Within HSE06, ZrSn3TeSe7 (Pm) (remark: doubtful: it includes the strain energy of another functional's geometry) is found to have a mixing energy relative to ZrSn3Se8 and ZrSn3Te8 in the P2/m structure of 3.122 meV/atom.